Mg2AgZn2Hg (space group C2/m), +1.5% biaxial strain in the (001) plane by HSE06 (remark: without LO-TO splitting) -> highest Γ-point phonon frequency 235 1/cm
ZnSnPAs (space group I212121) by PET-MAD-S 1.6 (machine-learned potential) -> atomic volume 24 Å^3/atom
Ga2 N3 Sc1 (space group Imm2) by TASK -> electron band mass 0.34 m_0
Ag1 Cu1 Ga2 (space group Pmm2) by r2SCAN+rVV10 -> ΔEf 0.1 eV per atom
Ba1 Sn1 Sr1 (space group F-43m) by TASK -> electron band mass 0.83 m_0
Ga3 S4 Te4 Tl1 (space group P1) by r²SCAN -> ΔEf -0.1 eV per atom
NiPt (space group R-3m) by PBEsol (remark: without LO-TO splitting) -> highest Γ-point phonon frequency 261 1/cm
Au1 Ba4 C2 Li1 O10 (space group I-42m) by r²SCAN (remark: without LO-TO splitting) -> highest Γ-point phonon frequency 1431 1/cm
ordered Hg0.25Zn0.75Se0.5Te0.5 (space group R3m), +2% axial strain along [1-100] at fixed cross-section by HSE06 -> theoretical band gap 0.4 eV
RbGaGeBr6 (space group P312), on the lattice of RbScGeBr6 by r²SCAN -> mean NN distance 2.696 Å, Ga-site bond length averaged over the 6 nearest neighbours 2.562 Å
V3Si2Ge4 (space group C2) by MACE-MPA-0 (machine-learned potential) -> bulk modulus 174 GPa
ScZrCuZn (space group P4mm), on the lattice of ScZrAuZn by PBEsol -> resistivity–mean free path product in the basal plane 14.70 10⁻¹⁶ Ω m², bulk resistivity × MFP, c direction 9.317 10⁻¹⁶ Ω m²